First-principles data

Al5Mo (space group P6_322, #182)
functional: DFT-r2SCAN
intensity reflection coefficient at 450 nm: 56 %
intensity reflection coefficient at 550 nm: 58 %
intensity reflection coefficient at 633 nm: 56 %
intensity reflection coefficient at 650 nm: 55 %